Computed values

r2SCAN run on La3MnON4 in No. 140 finished: net spin moment = 0.00 Bohr magnetons per atom